Calculated properties

Compound & System & Theory & Remark & Result \\
\hline
β-Si$_3$N$_4$ & Ti replacing Si next to a H interstitial defect (Ti$_{Si}$–H$_{i}$), charge -2, spin 1/2, about Cs symmetry, nucleus: N with 2 Si at 1.67 Å and 1 Ti at 1.93 Å, 1.93 Å from the atom with the most spin & r2SCAN on HSE06 geometries & in a test radical the isotropic part was over 25% off the all-electron value & ¹⁴N Fermi contact hyperfine constant -4.04 MHz; ¹⁴N anisotropic hyperfine constant b (A∥ = a + 2b) -0.27 MHz \\
wurtzite AlN & Al on the N site (Al$_{N}$), charge 0, spin 1, about C3v symmetry, nucleus: N with 4 Al at 1.87 to 1.92 Å, 3.17 Å from the atom with the most spin, mean of 6 alike & HSE & - & ¹⁴N Fermi contact hyperfine constant 8.82 MHz; ¹⁴N anisotropic hyperfine constant b (A∥ = a + 2b) 1.56 MHz; Voronoi spin population of the atom 0.063 electrons; N$_s$↑ − N$_s$↓ in the atom's PAW sphere 0.006 electrons; PAW-sphere p spin population of the atom 0.038 electrons \\
α-GaN & Fe replacing Ga next to a vacant N site (Fe$_{Ga}$–Va$_{N}$), charge +3, spin 5/2, about C3v symmetry, nucleus: N with 4 Ga at 1.99 to 2.08 Å and 1 Fe at 2.33 Å, 2.33 Å from the atom with the most spin & DD-PBE0 on HSE06 geometries & - & ¹⁴N Fermi contact hyperfine constant 5.35 MHz; ¹⁴N anisotropic hyperfine constant b (A∥ = a + 2b) 1.14 MHz; ¹⁴N NQCC 0.92 MHz; Voronoi spin population of the atom 0.126 electrons \\